- C15 TiCo<sub>2</sub>, Ga substitutional on Ti, sublattice concentration 1/8: BEEF-vdW energy of substitution 0.51 eV
- monoclinic barium orthosilicate (Ba<sub>2</sub>SiO<sub>4</sub>) [P2<sub>1</sub>/m], (010) facet, film thickness 14.2 Å: HLE16 theoretical VBM–CBM gap 4.65 eV
- cubic intermetallic ScRhNi<sub>4</sub> [F-43m], neutral Rh vacancy defect, 24-atom host supercell: DFT-r2SCAN D(E) averaged from about 0.4 eV below to about 0.4 eV above E<sub>F</sub> 1.093 states/eV per atom, near-E<sub>F</sub> spin polarization -52.76 %, net μ<sub>spin</sub> per cell 9.52 μB, largest on-site spin moment 0.671 μB
- tetragonal Mg<sub>2</sub>CdZn<sub>2</sub>S<sub>5</sub> (magnesium cadmium zinc sulfide) [I-4m2], (100) facet, film thickness 5.9 Å: HSEsol (remark: doubtful: it includes the strain energy of another functional's geometry) surface energy per unit area 0.60 J/m²